Simulation summary

Sr2PdAg [P4/mmm, no. 123], (110) slab, thickness t = 7.9 Å by HISS (remark: doubtful: it includes the strain energy of another functional's geometry) => E_surf 0.52 J m⁻²
ScZrPSe [R3m, no. 160], (11-20) slab, thickness t = 9.2 Å by DFT (PBEsol) => E_surf 1.49 J m⁻²